DFT results

An O atom (bonded to 3 Ga; 2.97 Å from the defect) at an O vacancy (charge +2; the missing O was bonded to 3 Ga; nearest metals Ga at 2.3 Å, Ga at 2.3 Å, Ga at 2.9 Å, Ga at 3.0 Å and Zn at 3.3 Å) in amorphous ternary oxide containing gallium and zinc in a mole ratio of 5 to 1 was studied in HSE06 on r2SCAN geometries (remark: such values missed their lab check; a learned potential made the glass; includes a lasting rearrangement of the glass; the sign means little, as η is near 1), where its electric quadrupole coupling constant C_Q of the O-17 nucleus equals -4.57 MHz.